Computed values

* 5-cation-layer free-standing (010) slab of C2/m θ-Al2O3, indices defined for lattice constants 11.8, 2.9, 5.6 Å, nothing adsorbed: r2SCAN+rVV10 (remark: not checked against measurements; it may have no barrier to the lower form; only metastable) surface formation energy (mean of both faces) 2.48 J/m^2, energy relative to the bulk α (corundum, R-3c) phase 1068.6 meV per cation, relative energy (vs. this slab's lowest-energy structure found) 160 meV per cation, absolute vacuum-level difference between the two surfaces 0.93 eV
* hydroxylated monoclinic HfO2(-111), with 2.3 terminal OH and 2.3 bridging OH per nm², F atom (bonded to Hf of the surface; accepting an H bond from O) of reacted NF3 (split into FN (on O) and 2 × F (on Hf)), coverage 0.76 per nm²: r2SCAN ΔSCF on r2SCAN+rVV10 geometries (remark: its lab check passed, but had no case like this; other products may be lower) F 1s binding energy (referenced to the vacuum level of the adsorbate-free surface, calibrated to one measured line) 688.62 eV
* amorphous SiO2 with 4.1 OH/nm², reaction Ru(chd)(CO)3 → Ru(chd)(CO)2* + CO (Ru(chd)(CO)3 = tricarbonyl(1,3-cyclohexadiene)ruthenium) at a full inhibitor layer of trimethoxy(propyl)silane (bound by Si(nPr)(OMe)3 + H* → SiC5H13O2* + CH4O; 2.8 per nm²), 1.45 nm² supercell, gas pressure 10 Pa: transition-state theory on HSE06-D3(BJ)//r2SCAN+rVV10 (remark: not checked against measurements; from a constrained structure, not a true saddle; one patch of a glass that a learned potential made; the slab has a lower form; with estimated vibrations) log10(k/s⁻¹) from the adsorbed state at 250 °C -28.4
* amorphous oxide with a metal composition of In:Ga:Zn = 4:2:3, Ga atom (neighbours O at 1.81, 1.82, 1.85 and 1.89 Å; nearest metal Ga at 2.99 Å; 2.25 Å from the defect) at interstitial H (charge 0; as H on metal; nearest metals In at 2.0 Å, In at 2.2 Å, Ga at 2.3 Å, In at 2.5 Å and In at 3.3 Å): HSE06 on r2SCAN geometries (remark: a learned potential made the glass; this method's Ga and In couplings were 30 to 70% too small in two measured radicals; the isotropic part lacks core polarization; this form is never the stable one in HSE06) isotropic hyperfine parameter for ⁶⁹Ga -40.8 MHz, principal ⁶⁹Ga hyperfine coupling constant of smallest magnitude -39.1 MHz, principal ⁶⁹Ga hyperfine coupling constant of intermediate magnitude -40.9 MHz, ⁶⁹Ga hyperfine principal value (largest in magnitude) -42.6 MHz
* gas-phase oxidative addition Rh(C2H4)2(acac) + HCl → RhH(C2H4)2(acac)Cl, acac: acetylacetonate: PW6B95-D3(BJ)//ωB97X-D3(BJ) (remark: the same calculation in ωB97M-V missed its lab check on transition metals' reaction enthalpies) enthalpy of reaction at 298 K 1.1 kJ/mol
* Pt3Hf2 [I4/mmm, no. 139], cell and coordinates from the r²SCAN meta-GGA: PBEsol + Boltzmann transport with a constant mean free path (remark: the same calculation in r2SCAN missed its lab check; the lattice has imaginary phonons at 295 K in one or more functionals; a component's sign depends on the scattering that is assumed) 295 K ordinary Hall coeff. (low field, B along a, − for electrons, + for holes) 1.15 ×10⁻¹⁰ m³/C, ordinary part of the weak-field Hall coefficient at 295 K for H//c (R_H < 0 if electron-like) -0.122 ×10⁻¹⁰ m³/C, ordinary Hall coefficient R_0 in the weak-field limit at 295 K, averaged over directions (negative for electron-like carriers) 0.725 ×10⁻¹⁰ m³/C
* bare Si(100), with buckled dimers (p(2×2)), reaction SiMe3Cl → SiMe3* + Cl* (dissociative adsorption), 1.18 nm² cell: r2SCAN+rVV10 d(Si–Si) at the TS (bond formed) 2.97 angstrom, TS distance between the Cl and Si atoms that become bonded 2.23 angstrom, d(Si–Cl) at the TS (bond cleaved) 2.41 angstrom, lower bound on the TS imaginary frequency 102 cm-1
* Sb-substituted SiGe (F-43m, 3.7% Sb occupancy on the Si site, 8.7×10²⁰ cm⁻³), ordered alloy, periodically repeated neutral dopants, lattice constants fixed at the undoped r2SCAN values, no SOC: DFT-r2SCAN (remark: the same calculation in HSE06 missed its lab check) height of the Fermi level above the valence band top 1.018 eV, electron effective mass from the plasma frequency 0.379 m₀, Drude plasma frequency 1.78 eV
* Se substituting for S in free-standing monolayer 1T-PtS2: rev-vdW-DF2 (remark: not checked against measurements) E_f^0 referenced to solid selenium and α-sulfur 0.10 eV
* Al adatom on Al-terminated L12 Al3Zr(110), unreconstructed surface, lowest-energy termination: RPBE + transition-state theory with r2SCAN vibrations (remark: the same calculation in r2SCAN missed its lab check on pure metals' adatoms) decimal logarithm of the defect diffusivity in cm²/s for surface migration along [001] at 300 °C -8.3, base-10 logarithm of the surface mass-transport coefficient δD in cm³ s⁻¹ in the [001] direction at 100 °C, stoichiometric material -24.7, base-10 logarithm of the surface mass-transport coefficient δD in cm³ s⁻¹ in the [001] direction at 300 °C, stoichiometric material -19.5, base-10 logarithm of the surface mass-transport coefficient δD in cm³ s⁻¹ in the [001] direction at 400 °C, stoichiometric material -18.0
* CH3CH(CH3)NC(CH3)NC(CH2)CH3_ads on copper (111): optB88-vdW//rev-vdW-DF2 (remark: the same calculation in rev-vdW-DF2 missed its lab check) formation energy referenced to gas-phase CH4, NH3 and H2 6.71 eV
* 3.12 cat.% Y + 3.12 cat.% Sc co-doped tetragonal HfO2 (P42/nmc) with compensating O vacancies on 1.56% of O sites, zero stress, one Hf30YScO63 special quasirandom structure (SQS): DFT (LDA) (remark: the same calculation in r2SCAN+rVV10 missed its lab check; the tetragonal cell is distorted, and is tetragonal only on average) total energy difference with respect to the polar Pca2_1 polymorph 30.6 meV per formula unit
* pair of neutral Ta and Os atoms in vacuum, lowest state found, impact parameter b = 0, vs. E_cm: scalar-relativistic LDA (remark: not checked against measurements) internuclear separation at closest approach for E = 300 eV 0.976 angstrom, internuclear separation at closest approach for E = 1000 eV 0.757 angstrom, internuclear separation at closest approach for E = 3000 eV 0.578 angstrom
* gaseous BH3(NHMe2), name: (dimethylamine)trihydridoboron: binary-encounter-Bethe (BEB) theory on Hartree-Fock orbitals with an ωB97M-V threshold (remark: not checked against measurements) σ_ion (total, electron impact, 100 eV) 10.8 Å², σ_ion (total, electron impact, 200 eV) 8.48 Å², σ_ion (total, electron impact, 500 eV) 4.93 Å², σ_ion (total, electron impact, 1000 eV) 2.98 Å²
* aqueous cleavage of the Si-O bond of Si(OH)2(O⁻)-OSiH3 (a cluster model of SiO2 in an alkali) by OH⁻, 1 M etchant, 3 more waters treated explicitly, associative channel: PBE0-D3(BJ)/SMD//B3LYP-D4 (remark: this method missed its lab check; continuum solvation is poor at so high a charge) free energy of the pre-reaction complex with respect to the isolated reactants at 25 °C -2.2 kJ/mol, activation free energy from the separated reactants to the first transition state (Si–O bond formation) at 25 °C 58.9 kJ/mol, G(adduct intermediate) − G(separated reactants) at 25 °C 42.7 kJ/mol, ΔG_TS2 relative to the free reactants (Si-O breaking, T = 25 °C) 43.9 kJ/mol, ΔG_PC relative to isolated reactants (T = 25 °C) -10.3 kJ/mol
* 4H-carborundum, F at an interstitial site complexed with Si-site vanadium, 4H, q = +1, Cs symmetry: PBEsol at r2SCAN's lattice (remark: further local modes may be missing) F-C bond distance at the defect site 1.454 angstrom